PBEsol run on Al2AsSb [P3m1], neutral As vacancy, 36-atom cell, from the pure elements (remark: doubtful) finished: E_f = 3.3 eV
PBE+D3 run on InGaSSe [P-6m2], neutral Ga-on-In antisite defect (Ga(In)), 32-atom host supercell, chemical potentials taken from the elemental phases (remark: doubtful: it includes the strain energy of another functional's geometry) finished: E_f = -0.3 eV
SevenNet-l3i5 (machine-learned potential) run on TaNb3AsP3 [Pmm2], neutral vacancy on the Nb sublattice (V(Nb)) (next to 4 As and 2 P), 32-atom host supercell, chemical potentials taken from the elemental phases finished: E_f = 2.1 eV
PBE run on WMoSeTe3 [P3m1], neutral W-on-Se antisite, 24-atom cell, from the pure elements (remark: doubtful: it includes the strain energy of another functional's geometry) finished: E_f = 5.2 eV
r2SCAN run on IrRhPt6 [P-6m2], neutral O at an interstitial site (O(i)), 24-atom host supercell, chemical potentials taken from the elemental phases (remark: doubtful: the cells may differ in a second way, such as a distortion that only some of them made, so their differences needn't come from the stated change) finished: E_f = 1.1 eV
MACE-MPA-0+D3(BJ) (machine-learned potential) run on Ge2SiN4 [R3m], neutral vacancy on the Ge sublattice (V(Ge)) (6-fold site), 28-atom host supercell, chemical potentials taken from the elemental phases finished: E_f = 7.1 eV
PBEsol run on willemite-II trisilicon tetranitride, neutral vacancy on the Si sublattice (V(Si)), 28-atom simulation cell, N-rich chemical potentials (remark: doubtful: it includes the strain energy of another functional's geometry) finished: E_f = 8.0 eV
PBEsol run on In2GaAlS6 [R3], neutral S vacancy (site 2 of 2), 30-atom cell, from the pure elements finished: E_f = 1.9 eV
AM05 run on SiGe [Pmm2], neutral Ge vacancy (next to 1 Ge and 3 Si), 32-atom cell, Ge-rich (remark: doubtful: it includes the strain energy of another functional's geometry) finished: E_f = 3.6 eV
PET-MAD-S 1.6 (machine-learned potential) run on WMoCuAl5 [P4/mmm], neutral Cu vacancy, 32-atom cell, from the pure elements finished: E_f = 1.4 eV
PET-OMat-S+D3(BJ) (machine-learned potential) run on W2S3Te [P3m1], neutral interstitial W (W(i)), 24-atom host supercell, chemical potentials taken from the elemental phases finished: E_f = 3.8 eV
PET-MAD-S 1.6 (machine-learned potential) run on Os4Cd3Si3 [C2/m], neutral Cd-on-Os antisite defect (Cd(Os)) (next to 5 Cd, 4 Os and 4 Si), 30-atom host supercell, chemical potentials taken from the elemental phases finished: E_f = 0.1 eV
PBE run on Cs4PCl [Pmc2_1], neutral vacancy on the Cl sublattice (V(Cl)), 24-atom host supercell, chemical potentials taken from the elemental phases finished: E_f = 4.0 eV
PET-MAD-S 1.6 (machine-learned potential) run on HfNbCN [R3m], neutral vacancy on the Nb sublattice (V(Nb)), 28-atom host supercell, chemical potentials taken from the elemental phases finished: E_f = 3.3 eV
PET-OMAD-S+D3(BJ) (machine-learned potential) run on Bi3Te2Se [P3m1], neutral Se-on-Te antisite defect (Se(Te)) (site 4 of 4), 36-atom host supercell, chemical potentials taken from the elemental phases finished: E_f = -0.3 eV
revPBE run on Cd3SeTe2 [P3m1], neutral Cd-on-Se antisite defect (Cd(Se)), 24-atom host supercell, chemical potentials taken from the elemental phases (remark: doubtful: it includes the strain energy of another functional's geometry) finished: E_f = 2.8 eV
PBE+D3(BJ) run on tungsten(IV) selenide [P6_3/mmc], neutral vacancy on the W sublattice (V(W)), -4.5% biaxial (0001) strain, 24-atom supercell, Se-rich conditions finished: E_f = 3.0 eV
PBEsol run on CuPt-ordered InAlP2, neutral vacancy on the P sublattice (V(P)) (next to 1 Al and 3 In), 28-atom host supercell, chemical potentials taken from the elemental phases finished: E_f = 2.5 eV
PBE run on Ga2AlAsSb2 [Imm2], neutral vacancy on the Ga sublattice (V(Ga)) (next to 4 Sb), 30-atom host supercell, chemical potentials taken from the elemental phases finished: E_f = 2.1 eV
LDA run on HfZrMoN3 [P3m1], neutral vacancy on the Zr sublattice (V(Zr)) (site 1 of 2), 48-atom host supercell, chemical potentials taken from the elemental phases finished: E_f = 2.7 eV
PBEsol run on cadmium hafnate [R3c], neutral vacancy on the Hf sublattice (V(Hf)), 70-atom host supercell, chemical potentials taken from the elemental phases finished: E_f = 16.8 eV
MACE-MPA-0 (machine-learned potential) run on Pb3SnS4 [P4/mmm], neutral S-on-Sn antisite defect (S(Sn)), 32-atom host supercell, chemical potentials taken from the elemental phases finished: E_f = 2.5 eV
r2SCAN run on GaVC2 [Cm], neutral vacancy on the C sublattice (v(C)) (site 8 of 10), 40-atom host supercell, chemical potentials taken from the elemental phases (remark: doubtful: it includes the strain energy of another functional's geometry) finished: E_f = 0.3 eV
PBE run on TaNb5AsP5 [Cm], neutral As-on-Nb antisite defect (As(Nb)) (site 5 of 5), 36-atom host supercell, chemical potentials taken from the elemental phases (remark: doubtful: it includes the strain energy of another functional's geometry) finished: E_f = 4.5 eV